{"compound": "strontium tungstate", "space_group": "Cmc2₁", "method": "DFT-PBEsol", "lowest zone-centre optic mode frequency (negative when imaginary) [cm⁻¹]": -135.3}
{"compound": "Lu₃LaN₂Se₂F₂", "space_group": "Cm", "method": "DFT-PBEsol", "lowest zone-centre optic mode frequency (negative when imaginary) [cm⁻¹]": 64.12, "average ε∞": 6.301, "mean long-wavelength refractive index": 2.510}
{"compound": "AlB2N3", "space_group": "Cmc21", "system": "at 4 GPa", "method": "DFT-PBEsol", "lowest zone-centre optic mode frequency (negative when imaginary) [cm⁻¹]": 205.8, "Tr(κL)/3 at 300 K [W/m-K]": 125.7, "average lattice thermal conductivity of the isotopically pure crystal at 300 K [W/m-K]": 131.7}
{"compound": "WCu3", "space_group": "Pm-3m", "system": "on the lattice of WRu3", "method": "HSE03", "lowest zone-centre optic mode frequency (negative when imaginary) [cm⁻¹]": 115.2}
{"compound": "Ag₂SrS₂", "space_group": "I4₁/amd", "method": "DFT-HSE06", "lowest zone-centre optic mode frequency (negative when imaginary) [cm⁻¹]": 20.44}
{"compound": "HgBeGeTe₄", "space_group": "I4̄", "method": "DFT-r2SCAN", "lowest zone-centre optic mode frequency (negative when imaginary) [cm⁻¹]": 44.19}
{"compound": "seleninyl fluoride", "space_group": "Pca2₁", "method": "rVV10", "lowest zone-centre optic mode frequency (negative when imaginary) [cm⁻¹]": 37.03}
{"compound": "Hf2NbSb", "space_group": "P4/mmm", "method": "PET-OMat-S (machine-learned potential)", "lowest zone-centre optic mode frequency (negative when imaginary) [cm⁻¹]": 94.21}
{"compound": "Zr₂SSeTe₂", "space_group": "Pm", "method": "rVV10", "lowest zone-centre optic mode frequency (negative when imaginary) [cm⁻¹]": 67.83}
{"compound": "B20 AlPt", "space_group": "P2₁3", "system": "-1.6% biaxial strain in the (111) plane", "method": "CHGNet 0.3.0 (machine-learned potential)", "lowest zone-centre optic mode frequency (negative when imaginary) [cm⁻¹]": 52.30}
{"compound": "VCa₃O₄", "space_group": "P2/c", "method": "DFT-r2SCAN", "lowest zone-centre optic mode frequency (negative when imaginary) [cm⁻¹]": 176.9}
{"compound": "B2 NiMn", "space_group": "Pm-3m", "system": "+1.5% uniaxial strain along [111]", "method": "DFT-HSE06", "lowest zone-centre optic mode frequency (negative when imaginary) [cm⁻¹]": 240.4}
{"compound": "Ti2Os3P2", "space_group": "R3m", "method": "PET-OMat-S (machine-learned potential)", "lowest zone-centre optic mode frequency (negative when imaginary) [cm⁻¹]": 90.56}
{"compound": "copper(I) nitrate", "space_group": "R3̄c", "method": "HSEsol", "lowest zone-centre optic mode frequency (negative when imaginary) [cm⁻¹]": 82.63}
{"compound": "CoAuO₂", "space_group": "P6₃/mmc", "method": "PET-MAD-S 1.6 (machine-learned potential)", "lowest zone-centre optic mode frequency (negative when imaginary) [cm⁻¹]": 61.67}
{"compound": "rutile VO2", "space_group": "P42/mnm", "system": "at 10 GPa", "method": "DFT (LDA)", "lowest zone-centre optic mode frequency (negative when imaginary) [cm⁻¹]": -169.1}
{"compound": "HgCd₅SSe₅", "space_group": "R3", "method": "PET-MAD-S 1.6 (machine-learned potential)", "lowest zone-centre optic mode frequency (negative when imaginary) [cm⁻¹]": 28.02}
{"compound": "Mo₂S₂SeTe", "space_group": "Cm", "method": "r²SCAN+D3(BJ)", "lowest zone-centre optic mode frequency (negative when imaginary) [cm⁻¹]": 110.2}
{"compound": "AuLa₂Si₃", "space_group": "P6̄m2", "method": "DFT-PBEsol", "lowest zone-centre optic mode frequency (negative when imaginary) [cm⁻¹]": 83.84, "e-ph resistivity at 300 K (I ∥ ab) [μΩ-cm]": 35.69, "c-axis ρe-ph at 300 K [μΩ-cm]": 193.9, "electronic MFP λe (T = 300 K) [nm]": 3.754}
{"compound": "CuRuHf₂", "space_group": "Fm3̄m", "method": "PET-OMAD-S (machine-learned potential)", "lowest zone-centre optic mode frequency (negative when imaginary) [cm⁻¹]": 98.15}
{"compound": "Ga2GeSe", "space_group": "I-42d", "system": "at 4 GPa", "method": "PET-OMat-S (machine-learned potential)", "lowest zone-centre optic mode frequency (negative when imaginary) [cm⁻¹]": 60.08}
{"compound": "CaLu2O4", "space_group": "Fd-3m", "method": "PET-OMat-S+D3(BJ) (machine-learned potential)", "lowest zone-centre optic mode frequency (negative when imaginary) [cm⁻¹]": 73.37, "Tr(κL)/3 at 300 K [W/m-K]": 13.73, "average lattice thermal conductivity of the isotopically pure crystal at 300 K [W/m-K]": 13.75}
{"compound": "Sr₂SiF₈", "space_group": "C2/m", "system": "+2% uniaxial strain along [001]", "method": "SevenNet-l3i5 (machine-learned potential)", "lowest zone-centre optic mode frequency (negative when imaginary) [cm⁻¹]": 75.34}
{"compound": "B₄N₂PAs", "space_group": "P3m1", "system": "+1.5% shear strain between [11-20] and [0001]", "method": "DFT-r2SCAN", "lowest zone-centre optic mode frequency (negative when imaginary) [cm⁻¹]": 132.9}
{"compound": "Pb₅Se₄Te", "space_group": "R3̄m", "system": "-2% biaxial strain in the (0001) plane", "method": "GFN1-xTB (tight binding)", "lowest zone-centre optic mode frequency (negative when imaginary) [cm⁻¹]": -69.93}
{"compound": "Ir₃Mg", "space_group": "Imm2", "system": "-2.25% biaxial strain in the (001) plane", "method": "PET-OMat-S (machine-learned potential)", "lowest zone-centre optic mode frequency (negative when imaginary) [cm⁻¹]": 114.5}
{"compound": "Bi₂SrBa₂", "space_group": "P3̄m1", "method": "DFT-PBEsol", "lowest zone-centre optic mode frequency (negative when imaginary) [cm⁻¹]": 48.53, "Tr(κL)/3 at 300 K [W/m-K]": 0.884, "lattice thermal conductivity perpendicular to the c axis at 300 K [W/m-K]": 0.815, "c-axis component of the lattice thermal conductivity tensor at 300 K [W/m-K]": 1.020, "average lattice thermal conductivity of the isotopically pure crystal at 300 K [W/m-K]": 0.884}
{"compound": "HfBa₆O₈", "space_group": "Fm3̄m", "method": "DFT-PBEsol", "lowest zone-centre optic mode frequency (negative when imaginary) [cm⁻¹]": 23.17, "Tr(κL)/3 at 300 K [W/m-K]": 1.707, "average lattice thermal conductivity of the isotopically pure crystal at 300 K [W/m-K]": 1.709}
{"compound": "Ni₂Ti", "space_group": "Cmcm", "system": "+2% uniaxial strain along [010], other dimensions held", "method": "MEAM (force field)", "remark": "doubtful: it relaxed to a cell whose proportions differ from the given one's by over 8%", "lowest zone-centre optic mode frequency (negative when imaginary) [cm⁻¹]": 121.2}
{"compound": "ZnFr₂F₅", "space_group": "P4/mmm", "system": "+1% uniaxial strain along [110]", "method": "DFT-r2SCAN", "lowest zone-centre optic mode frequency (negative when imaginary) [cm⁻¹]": 43.56}
{"compound": "BiAsSe₃", "space_group": "R3m", "method": "r²SCAN+D3(BJ)", "lowest zone-centre optic mode frequency (negative when imaginary) [cm⁻¹]": 29.11}
{"compound": "Mg₄TeSe₃", "space_group": "Pm3̄m", "system": "+1% biaxial strain in the (111) plane", "method": "DFT-HSE06", "lowest zone-centre optic mode frequency (negative when imaginary) [cm⁻¹]": 56.10}